When a hexagonal cadmium selenide(11-20) slab (8.6 Å slab) is calculated with r²SCAN, the ionization potential is 6.1 eV. In experiments on CdSe (wurtzite, P63mc), the ionisation energy is 6.62 eV (photothreshold). We ran optB88-vdW on an ultrathin sheet of rhombohedral ordered GaTe0.5Se0.5 (space group R3m, No. 160) (3 ML) (remark: doubtful) and found that its ionization potential is 4.5 eV. We ran r2SCAN+D3(BJ) on an ultrathin sheet of monoclinic ordered H2Mg0.5Cd0.5O2 (space group C2/m, No. 12) (2 ML) and found that its ionization potential is 4.3 eV. We ran GGA-PBEsol on the (111) surface of diamond-cubic Ge (space group Fd-3m) (16.6 Å film, hydrogen-capped) and found that its ionization potential is 4.4 eV. We ran GGA-PBE on a monoclinic ordered Mg0.2Cd0.8S0.2Te0.8(010) slab (space group Cm, No. 8) (6.9 Å slab) and found that its ionization potential is 5.5 eV. When the (010) surface of NbVO5 (space group Cm) (3.7 Å film) is calculated with GGA-PBE, the ionization potential is 6.6 eV. We ran PBE+D3(BJ) on a sheet of Bi2SSeTe (space group R3m) (3 layers) (remark: doubtful) and found that its ionization potential is 5.2 eV. When the (11-20) surface of ZnGeAs2 (space group R3m) (8.0 Å film) is calculated with PBE+D3(BJ), the ionization potential is 4.8 eV. When a trigonal Rb2PdC2(11-20) slab (space group P-3m1, No. 164) (10.7 Å slab) is calculated with GGA-PBEsol, the ionization potential is 2.4 eV. We ran r²SCAN on a tetragonal ordered Na0.5Li0.5GaTe2(100) slab (space group I-4, No. 82) (6.8 Å slab) and found that its ionization potential is 5.3 eV. When a trigonal BeGeAs2(11-20) slab (space group P3m1, No. 156) (9.5 Å slab) is calculated with rSCAN, the ionization potential is 5.4 eV. We ran HSE06+D3(BJ) on a m-hafnium oxide(001) slab (5.3 Å slab) and found that its ionization potential is 8.1 eV.